Crystal  Symmetry  Case  Method  Remark  Energy with respect to the ferromagnetically initialized state [meV per Ni atom]
hexagonal Ni6ZnIn  P-6m2, hexagonal  spins alternating (0001) planes  optPBE-vdW  doubtful: it includes the strain energy of another functional's geometry  9.31